Calculations on B-substituted Si site at the coincidence heterointerface of Si-terminated CoSi2(111) with body-centered cubic Ta(110) (one solute atom per 1.22 nm², matched at 5:8 surface cells, rotated by 24.7°, Ta strained by 0.5% and -1.5%) with RPBE (remark: not checked against measurements; an idealized interface, with no sites tried inside the Ta) yield a segregation energy at the most stable site, relative to a substitutional site in bulk CoSi2 (negative = favorable segregation) of -1.20 eV.

Calculations on S substituted on the Co sublattice at the Si-terminated CoSi2(111) ‖ Ti(0001) coincidence interface (one solute atom per 0.86 nm², matched at 7:12 surface cells, rotated by 10.9°, Ti strained by -2.2% and -2.2%) with PBEsol (remark: not checked against measurements; an idealized interface, with no sites tried inside the Ti; the partner has distorted; a lower, rearranged form isn't counted; may depend strongly on the coverage; the interface was relaxed in a higher electronic state) yield a segregation energy at the most stable site, relative to a substitutional site in bulk CoSi2 (negative = favorable segregation) of -0.12 eV.